Pd₅Pt₄Al₄ (I4/m) | r2SCAN | electric field gradient Vzz at Pt: 3.49 ×10²¹ V/m² | platinum electric field gradient (EFG) asymmetry parameter: 0.40
AuSbO₄ (C2/c) | r2SCAN | electric field gradient Vzz at Au: 14.5 ×10²¹ V/m² | gold electric field gradient (EFG) asymmetry parameter: 0.32 | size of the Au NMR quadrupolar coupling CQ: 191 MHz | highest zero-field quadrupole resonance frequency of the Au nuclei: 97.2 MHz
CuIrS₂ (C2/m) | r2SCAN | electric field gradient Vzz at Ir: 10.1 ×10²¹ V/m² | iridium electric field gradient (EFG) asymmetry parameter: 0.53
LaPt2Ga5 (Immm) | r2SCAN | electric field gradient Vzz at Pt: -3.75 ×10²¹ V/m² | platinum electric field gradient (EFG) asymmetry parameter: 0.91
Rh₄IrIn₅ (P4/mmm) | r2SCAN | electric field gradient Vzz at Ir: 3.92 ×10²¹ V/m² | iridium electric field gradient (EFG) asymmetry parameter: 0.00 | size of the Ir NMR quadrupolar coupling CQ: 77.4 MHz | highest zero-field quadrupole resonance frequency of the Ir nuclei: 38.7 MHz
La₆RuRh₂Pt (R3) | r2SCAN | electric field gradient Vzz at Pt: -14.6 ×10²¹ V/m² | platinum electric field gradient (EFG) asymmetry parameter: 0.00
YPtGe2 (Immm) | r2SCAN | electric field gradient Vzz at Pt: 6.36 ×10²¹ V/m² | platinum electric field gradient (EFG) asymmetry parameter: 0.93
Mn₂Pd₂PtCu₂ (C2/m) | r2SCAN | electric field gradient Vzz at Pt: 11.5 ×10²¹ V/m² | platinum electric field gradient (EFG) asymmetry parameter: 0.59
TiPtCu2Zn (P21/m) | r2SCAN | electric field gradient Vzz at Pt: -6.17 ×10²¹ V/m² | platinum electric field gradient (EFG) asymmetry parameter: 0.20
Mg₈Pt₂Au (C2/m) | r2SCAN | electric field gradient Vzz at Pt: 6.35 ×10²¹ V/m² | platinum electric field gradient (EFG) asymmetry parameter: 0.14 | electric field gradient Vzz at Au: -11.2 ×10²¹ V/m² | gold electric field gradient (EFG) asymmetry parameter: 0.32 | size of the Au NMR quadrupolar coupling CQ: 148 MHz | highest zero-field quadrupole resonance frequency of the Au nuclei: 75.2 MHz
Na₂HgSnTe₄ (C2) | r²SCAN+rVV10 | electric field gradient Vzz at Hg: 8.99 ×10²¹ V/m² | mercury electric field gradient (EFG) asymmetry parameter: 0.07 | size of the Hg NMR quadrupolar coupling CQ: 84.1 MHz | highest zero-field quadrupole resonance frequency of the Hg nuclei: 42.1 MHz
Pt₂Cu₃ (R3̄m) | r2SCAN | electric field gradient Vzz at Pt: 4.02 ×10²¹ V/m² | platinum electric field gradient (EFG) asymmetry parameter: 0.00